[r2SCAN+rVV10 with HSE06 band edges] 4H-CdBr2(0001) [4H polytype]/orthorhombic Sr2PdO3(001): barrier height for holes going from the film to the substrate = -2.90 eV, barrier height for electrons going from the substrate to the film = -1.04 eV
[r2SCAN+rVV10 with HSE06 band edges] P41212 SiO2(001) on I-42m NiSi3P4(100), fit 2: barrier height for holes going from the film to the substrate = -4.42 eV, barrier height for electrons going from the substrate to the film = 2.22 eV
[r2SCAN+rVV10 with HSE06 band edges] rhombohedral Ba2PCl(10-14)/cubic InP(110): barrier height for holes going from the film to the substrate = 0.356 eV, barrier height for electrons going from the substrate to the film = 0.789 eV
[r2SCAN+rVV10 with HSE06 band edges] hexagonal BN(0001)/trigonal SrGeTeO6(11-22), fit 2: barrier height for holes going from the film to the substrate = 1.74 eV, barrier height for electrons going from the substrate to the film = 2.01 eV
[r2SCAN+rVV10 with HSE06 band edges] P-3m1 CaI2(0001) on P21/c Ba2Bi2O5(10-1): barrier height for holes going from the film to the substrate = -2.15 eV, barrier height for electrons going from the substrate to the film = -0.603 eV
[r2SCAN+rVV10 with HSE06 band edges] orthorhombic CaZrO3(001)/tetragonal CuInS2(110), fit 2: barrier height for holes going from the film to the substrate = -2.45 eV, barrier height for electrons going from the substrate to the film = 1.99 eV
[r2SCAN+rVV10 with HSE06 band edges] I41/amd CaCrO4(110) on I41/amd LuVO4(110), fit 2: barrier height for holes going from the film to the substrate = -0.220 eV, barrier height for electrons going from the substrate to the film = -1.08 eV
[r2SCAN+rVV10 with HSE06 band edges] tetragonal BiOCl(001)/rhombohedral MgAl2Se4(0001): barrier height for holes going from the film to the substrate = -2.87 eV, barrier height for electrons going from the substrate to the film = -1.46 eV